Compound & Space group & Case & Method & Remark & Result \\
\hline
RbAg3Te2 & P-3m1, trigonal & -0.8% (0001) biaxial strain & r²SCAN & - & unit cell dimension a 5.868 angstrom; unit-cell parameter c 7.335 angstrom; ρ 5.044 g/cm³; ⟨d_NN⟩ 2.859 angstrom; shortest center-to-vertex distance in the Rb coordination polyhedron 3.741 angstrom; longest Rb–neighbour distance in the first coordination sphere 3.741 angstrom \\
In2Sb & C2/m, monoclinic & - & r²SCAN & - & mean atomic volume 27.7 Å³/atom \\
ordered CdSe0.2Te0.8 & R3m, rhombohedral & - & GGA-PBEsol & without LO-TO splitting & highest-frequency Γ mode without LO–TO splitting 182 cm-1 \\
rock-salt MgSe & - & uniaxial [001] strain of +1.2% & DFT-LDA & without LO-TO splitting & highest-frequency Γ mode without LO–TO splitting 202 cm-1 \\
Ta3VRh4 & I4/mmm & - & PET-OMat-S (machine-learned potential) & - & minimum optical phonon frequency ω_min at the Γ point (imaginary modes negative) 61.92 cm-1 \\
SrRuIrO6 & P312 & - & SevenNet-l3i5 (machine-learned potential) & - & mean atomic volume 14.3 Å³/atom \\
TaV & P4/nmm & 4 + 4 superlattice & vdW-DF3-opt2 & - & mean atomic volume 15.6 Å³/atom \\
ordered YMn2Sn0.5Si1.5 & Amm2, orthorhombic & - & MS-B86bl & - & mean atomic volume 16.9 Å³/atom \\
ordered Cs2.5Na0.5H2F & Cmmm, orthorhombic & - & DFT-LDA & - & reciprocal of the direction-averaged inverse hole effective mass 0.654 m_e \\
MgGa5 & P-62m, hexagonal & - & AM05 & doubtful & N(E) within ~0.2 eV of E_F 0.359 states/eV per atom \\
NbPd2 & I4/mmm, tetragonal & - & RPA@r2SCAN & - & formation energy per atom -0.43 eV per atom \\
ZrVAl2 & P4/mmm, tetragonal & - & MACE-MPA-0 (machine-learned potential) & - & formation energy per atom -0.26 eV per atom \\
LiZnP & P4/nmm, tetragonal & - & GGA-PBEsol & - & incompressibility 55 GPa \\
ordered Mg0.25Hg0.25Zn0.5Se & P-4m2, tetragonal & - & r²SCAN & without LO-TO splitting & highest-frequency Γ mode without LO–TO splitting 319 cm-1 \\
ordered Mg0.25Cd0.75Te & P3m1, trigonal & uniaxial [1-100] strain of -1% & HSE & - & strain averaged over the two transverse directions 0.330 % \\
Cu3Au-type Ni3In & - & uniaxial ε_[110] = +2%, ε_⊥ = 0 & GGA-PBEsol & without LO-TO splitting & highest-frequency Γ mode without LO–TO splitting 250 cm-1 \\